Computed values

| compound | case | theory | remark | absorption energy (P taken from gaseous PH3 minus 3/2 H2, negative if exothermic) [eV] | energy relative to P on the surface [eV] |
|---|---|---|---|---|---|
| phosphorus interstitial in the subsurface region of NbSi$_2$(10-12) (Si-terminated) | 1.0 P atoms/nm², lowest-energy site 2.15–4.3 Å below the surface | BEEF-vdW on rescaled rev-vdW-DF2 geometries | the same calculation in rev-vdW-DF2 missed its lab check on pure metals; metastable, as a structure with a displaced host atom lies over 1 eV lower | 2.46 | 3.84 |